Task: estimate the harmonic transition-state theory on RPBE//rev-vdW-DF2 result for the reaction Ru(Me-amd)(CO)* → Ru(CO)* + Me-amd* on Ru(0001) (Me-amd: N,N'-dimethylacetamidinate).
Answer: log10 of the forward rate constant in s⁻¹ (200 °C) 8.6, log10 of the forward rate constant in s⁻¹ (300 °C) 9.4, log10 of the forward rate constant in s⁻¹ (400 °C) 9.9 and log10 of the backward rate constant in s⁻¹ (300 °C, per site at unit coverages) 10.9

Task: estimate the harmonic transition-state theory on r2SCAN+rVV10//rev-vdW-DF2 result for the reaction Mo(CH2CCH2)Cp(CO)2* → MoCp(CO)2* + CH2CCH2* on Mo(111) (remark: the same calculation in rev-vdW-DF2 missed its lab check on barriers).
Answer: log10 of the forward rate constant in s⁻¹ (200 °C) 6.5, log10 of the forward rate constant in s⁻¹ (300 °C) 7.7, log10 of the forward rate constant in s⁻¹ (400 °C) 8.5 and log10 of the backward rate constant in s⁻¹ (300 °C, per site at unit coverages) 3.9